## methylated amorphous SiO2 (a model of SiOCH), with 2.8 Si-CH3 and 1.4 OH per nm², reaction OH* + BuNH2 → C4H10N* + H2O (BuNH2 = butylamine), 1.45 nm² cell
optB88-vdW//r²SCAN+rVV10 results
remark: not checked against measurements; one patch of a glass that a learned potential made; the slab may have a lower form
energy of the adsorbed products relative to the separated reactants: -0.44 eV
reaction energy to the fully separated products, referenced to the separated reactants: 0.00 eV
reaction energy for desorption of the gaseous product: 0.44 eV

## Mo(110) with 8.0 F/nm² on the terrace, etch step *MoOF + *F → MoOF2(g) (the Mo is an adatom, and takes F from the terrace), 1.12 nm² supercell
rev-vdW-DF2//r²SCAN+rVV10 results
remark: not checked against measurements; other bonds change too
reaction energy to the adsorbed products, before desorption: 0.49 eV

## decomposition of surface-bound CH$_2$OH to surface-bound CHOH and hydrogen adatom on Ru(10$\bar{1}$1)
r²SCAN+rVV10//rev-vdW-DF2 results
remark: not checked against measurements
ΔE$_{rxn}$ (species adsorbed separately): -0.38 eV

## reaction Al(EtCp)Cl2* → Al(EtCp)Cl* + Cl* on Al/Ni-terminated NiAl(110)
RPBE//rev-vdW-DF2 results
remark: this method puts whole depositions too far uphill
ΔE$_{rxn}$ (species adsorbed separately): 0.20 eV

## reaction Al(C2H5)(Cp)* → Al(Cp)* + C2H5* on Al-terminated Al3Ti(110)
optB88-vdW//rev-vdW-DF2 results
remark: this method puts whole depositions too far uphill
ΔE$_{rxn}$ (species adsorbed separately): 0.02 eV

## CCHCHC(C)CHC* dissociation into CCHCHCC* and CHC* on Rh(211)
optB88-vdW//rev-vdW-DF2 results
remark: not checked against measurements
ΔE$_{rxn}$ (species adsorbed separately): -0.35 eV

## decomposition of surface-bound CH$_3$CH$_2$O to surface-bound CH$_3$CHO and hydrogen adatom on W(110)
optB88-vdW//rev-vdW-DF2 results
remark: not checked against measurements
ΔE$_{rxn}$ (species adsorbed separately): -0.16 eV

## amorphous Si3N4 with 4.3 NH2 and 4.3 NH per nm², reaction N-H* + Si3H8 → N-SiH2(SiH3)* + SiH4, 1.16 nm² cell
optB88-vdW//r²SCAN+rVV10 results
remark: not checked against measurements; its edge-sharing tetrahedra may be unusually reactive; one patch of a glass that a learned potential made; other bonds change too; the slab has a lower form
energy of the adsorbed products relative to the separated reactants: -1.24 eV
reaction energy to the fully separated products, referenced to the separated reactants: -0.85 eV
reaction energy for desorption of the gaseous product: 0.39 eV